DFT results

Task: estimate the r2SCAN meta-GGA result for Ba2Cu3O4Cl2 (I4/mmm).
Answer: heat of formation -1.78 eV per atom

Task: estimate the r2SCAN+rVV10 result for Cu(ClO₄)₂·8H₂O (P2₁/c).
Answer: heat of formation -0.77 eV per atom

Q: What does r2SCAN+rVV10 give for chalcopyrite CdSnAs2 (I-42d)?
A: The heat of formation is -0.18 eV per atom.
As measured, it has a formation enthalpy of -60.7 kJ/mol.

Task: estimate the r2SCAN meta-GGA result for oP10-B₄Cr.
Answer: heat of formation -0.27 eV per atom

Task: estimate the r2SCAN meta-GGA result for dolomite-type B₂O₆SnSr (R3̄).
Answer: heat of formation -2.62 eV per atom

Q: What does r2SCAN meta-GGA give for a configurationally random alloy of BaₓSr₁₋ₓMoO₄ (x = 0.5) (I4₁/a)?
A: The heat of formation is -2.76 eV per atom.

Task: estimate the r2SCAN+U result for a configurationally random alloy of NiₓMg₁₋ₓO (x = 0.625) (Fm3̄m).
Answer: heat of formation -1.92 eV per atom

Task: estimate the r2SCAN+rVV10 result for strontium aluminum arsenide (Sr₃Al₂As₄) (C2/c).
Answer: heat of formation -1.17 eV per atom

Task: estimate the r2SCAN+rVV10 result for a configurationally random alloy of TiₓZr₁₋ₓS₃ (x = 0.733) (P2₁/m).
Answer: heat of formation -1.23 eV per atom

Q: What does r2SCAN+rVV10 give for InSiTe₃ (P3̄1m)?
A: The heat of formation is -0.30 eV per atom.

Q: What does r2SCAN meta-GGA give for zirconium niobium carbide (Zr₃NbC₄) (R3̄m)?
A: The heat of formation is -0.92 eV per atom.

Q: What does r2SCAN+rVV10 give for a configurationally random alloy of GaSb₁₋ₓPₓ (x = 0.378) (F4̄3m)?
A: The heat of formation is -0.27 eV per atom.

Q: What does r2SCAN meta-GGA give for a random alloy of CuIn0.125B0.875Se2 (I-42d)?
A: The heat of formation is -0.20 eV per atom.

Q: What does r2SCAN+rVV10 give for CaAu2F12 (P-4m2)?
A: The heat of formation is -1.66 eV per atom.

Task: estimate the r2SCAN meta-GGA result for Ge₆₄O (P4̄3m).
Answer: heat of formation 0.02 eV per atom

Q: What does r2SCAN meta-GGA give for a configurationally random alloy of Co₁₋ₓAlₓ (x = 0.746) (Fm3̄m) (remark: The cell didn't keep the structure that is given, since its atoms moved up to 2.0 Å from their sites and it was strained by 9%, so its values are those of a distorted form)?
A: The heat of formation is -0.18 eV per atom.

Q: What does r2SCAN meta-GGA give for a random alloy of Ti5Si0.75Ga2.25 (P63/mcm)?
A: The heat of formation is -0.56 eV per atom.

Q: What does r2SCAN+rVV10 give for a configurationally random alloy of MgTe₁₋ₓSeₓ (x = 0.75) (P6₃mc)?
A: The heat of formation is -1.34 eV per atom.

Task: estimate the r2SCAN+U result for FeNiO₅P (Pnma).
Answer: heat of formation -2.00 eV per atom

Task: estimate the r2SCAN meta-GGA result for strontium ruthenium oxide (SrRu₂O₆) (P6₃/mcm).
Answer: heat of formation -1.66 eV per atom

Task: estimate the r2SCAN meta-GGA result for titanium phosphide (Ti₃P) (P4₂/n).
Answer: heat of formation -0.93 eV per atom

Q: What does r2SCAN meta-GGA give for AsP₃Si₂Zn₂ (C2)?
A: The heat of formation is -0.37 eV per atom.

Task: estimate the r2SCAN+rVV10 result for Ba₄NiPd intermetallic (C2/c).
Answer: heat of formation -0.13 eV per atom

Q: What does r2SCAN meta-GGA give for barium lanthanum iridium oxide (Ba₂LaIrO₆) (P4₂/m)?
A: The heat of formation is -2.53 eV per atom.

Q: What does r2SCAN meta-GGA give for a configurationally random alloy of Ni₂Hf₀.₇₅Ta₀.₂₅Al (Fm3̄m)?
A: The heat of formation is -0.60 eV per atom.

Q: What does r2SCAN+rVV10 give for a random alloy of Cu2ZnSi0.5Ge0.5Te4 (I-42m)?
A: The heat of formation is -0.20 eV per atom.

Task: estimate the r2SCAN meta-GGA result for a configurationally random alloy of ScLuO₃ (Ia3̄).
Answer: heat of formation -3.84 eV per atom

Task: estimate the r2SCAN meta-GGA result for a configurationally random alloy of Sr(InₓY₁₋ₓ)₂O₄ (x = 0.375) (Pnma).
Answer: heat of formation -3.09 eV per atom

Task: estimate the r2SCAN meta-GGA result for Gd4B3C4 (P2/m).
Answer: heat of formation -0.53 eV per atom

Q: What does r2SCAN+U give for a random alloy of GdTi0.375Sc0.625O3 (Pnma)?
A: The heat of formation is -3.76 eV per atom.

Q: What does r2SCAN meta-GGA give for a random alloy of CuIn0.75Ga0.25Se2 (I-42d)?
A: The heat of formation is -0.56 eV per atom.

Q: What does r2SCAN meta-GGA give for a configurationally random alloy of ZrₓHf₁₋ₓO₂ (x = 0.1) (P2₁/c)?
A: The heat of formation is -3.80 eV per atom.